Q: What does GGA-PBEsol give for a neutral Si-on-Co antisite (next to 4 Co and 4 Si) in Co₃Si [Fm3̄m, no. 225] (calculated in a cell of 32 atoms)?
A: The density of electronic states g(E) within roughly 0.4 eV on either side of the Fermi level is 1.157 states/eV per atom, the spin polarization around the Fermi energy is -56.23 %, the M_tot per cell is 24.27 Bohr magnetons and the maximum site-projected spin moment is 1.494 Bohr magnetons.